[r²SCAN] an extra Ru atom in amorphous TiO2, charge +4, mean over cells (remark: not checked against measurements; a learned potential made the glass; a lower path may be missing): barrier to migrate 10 Å from its lowest site = 3.30 eV
[r2SCAN-D4/SMD//B3LYP-D4] Si–N scission reaction between F⁻ and a water-solvated silicon nitride cluster (Si(OH)₂F-NHSiH₃), 3 extra explicit H2O, [etchant] = 1 M, associative pathway (remark: this method missed its lab check): Gibbs energy of the reactant complex relative to the separated reactants (25 °C) = 1.5 kJ/mol, Gibbs energy of the first transition state relative to the separated reactants (Si-F forms, 25 °C) = 17.0 kJ/mol, Gibbs energy of the first intermediate relative to the separated reactants (adduct, 25 °C) = -4.3 kJ/mol, Gibbs energy of the second transition state relative to the separated reactants (H transfer, 25 °C) = 40.7 kJ/mol, Gibbs energy of the second intermediate relative to the separated reactants (adduct, 25 °C) = 37.2 kJ/mol, Gibbs energy of the third intermediate relative to the separated reactants (adduct, 25 °C) = 23.0 kJ/mol
[LAK on r2SCAN geometries] a-InGaZnO (In:Ga:Zn = 1:3:2), O atom (bonded to 1 Ga and 3 Zn at 1.85 to 2.16 Å), defect-free, melt-quenched sample 1 (remark: such values missed their lab check; a learned potential made the glass): quadrupole coupling C_Q of ¹⁷O = -2.27 MHz
[harmonic transition-state theory on r2SCAN+rVV10//rev-vdW-DF2] ligand loss from adsorbed Ru(cyclo[CCHCHCHCHCH])(chd) to give Ru(chd)* and cyclo[CCHCHCHCHCH]* on Ru(101̄5), chd: 1,3-cyclohexadiene (remark: the same calculation in rev-vdW-DF2 missed its lab check on barriers): log10 of the forward rate constant in s⁻¹ (200 °C) = -4.1, log10 of the forward rate constant in s⁻¹ (300 °C) = -1.2, log10 of the forward rate constant in s⁻¹ (400 °C) = 0.9, log10 of the backward rate constant in s⁻¹ (300 °C, per site at unit coverages) = -4.6
[r2SCAN on r2SCAN+rVV10 geometries] Si0.5Ge0.5(100), with OH on each dimer's Si and H on its Ge, on alternate sides of the row, Cl atom (in Cl3Hf; bonded to Hf; accepting an H bond from O; one of 3 alike) of the adsorbed product of the step O-H* + HfCl4 → O-HfCl3* + HCl, coverage 0.82 per nm² (remark: one random arrangement of the alloy; the product may have lower forms): Bader charge of Cl (ground state) = -0.62 e, Bader charge of Cl (with the core hole, counting its charge) = 0.09 e, adsorbate's gain of Bader electrons with the core hole (which overstates the charge transfer) = 0.18, range of the initial-state Cl 2p3/2 shifts over the like atoms (highest less lowest) = 0.22 eV
[HSE] monoclinic hafnia, substitutional Fe impurity at the Hf site, charge 0, spin 2, about C1 symmetry, nucleus: O with 1 Fe at 2.06 Å and 3 Hf at 2.17 to 2.42 Å, 2.06 Å from the atom with the most spin (remark: the ground state is unsure): isotropic ¹⁷O hyperfine coupling a = -4.98 MHz, axial ¹⁷O hyperfine coupling b (A∥ = a + 2b) = 1.48 MHz, quadrupole coupling eQVzz/h of ¹⁷O = -4.08 MHz, field-gradient asymmetry η = 0.16, net spin on the atom (in its Voronoi cell) = 0.002 electrons, net s spin on the atom (in its PAW sphere) = 0.002 electrons
[r2SCAN+rVV10//PBE0-D3(BJ)] gas-phase reaction Hdmap → CH3N(CH3)CH2CHCH2 + H2O, Hdmap: 1-dimethylamino-2-propanol (remark: the same calculation in ωB97M-V missed its lab check on main-group barriers): activation enthalpy at 298 K (one step) = 255.6 kJ/mol
[transition-state theory on HSE06-D3(BJ)//r2SCAN+rVV10] a-SiO₂ slab with 4.1 surface OH per nm², reaction O-H* + MoO2Br2 → O-MoOBr2(OH)*, cell footprint 1.45 nm², gas pressure set to 10 Pa (remark: r2SCAN+rVV10 missed its lab check on sticking probabilities; one patch of a glass that a learned potential made; the slab has a lower form; with estimated vibrations): log10 of the rate constant of the reaction from the adsorbed state in s⁻¹ (250 °C) = 5.2
[RPBE on rescaled r2SCAN geometries] trimolybdenum silicide in #223, free-standing (110) slab, 0.78 nm thick,, 9 atomic planes, both outermost planes Si, [11̄0] transport at 300 K (remark: not checked against measurements): ballistic conductance per width = 5.03 G₀/nm, ballistic conductance per cross-sectional area = 0.498 ×10¹⁵ S/m², ratio to the bulk's ballistic conductance per area = 0.652, ratio to the bulk's conductivity (at the same constant relaxation time) = 0.412
[r2SCAN+rVV10 with HSE06 band edges] 3R-MoS2 in R3m, interstitial N (remark: a lower state may be missing; a charge may not be stable): highest stable charge = 1 e
[ωB97M-V//ωB97X-D3(BJ)] gaseous AsI⁺, cation of: arsenic monoiodide: ground-state spin multiplicity = 2
[LAK on r2SCAN geometries] a-InGaZnO (In:Ga:Zn = 10:1:1), In atom (neighbours O at 2.08, 2.09, 2.14, 2.26 and 2.28 Å; nearest metal In at 3.20 Å; 2.19 Å from the defect) at an O vacancy (charge +1; the missing O was bonded to 4 In; nearest metals In at 2.2 Å, In at 2.2 Å, In at 2.3 Å, In at 2.3 Å and In at 3.4 Å) (remark: a learned potential made the glass; it may ionize in a larger cell; this form is never the stable one in HSE06): net s spin on the atom (in its PAW sphere) = 0.012 electrons, net p spin on the atom (in its PAW sphere) = 0.013 electrons, net d spin on the atom (in its PAW sphere) = 0.005 electrons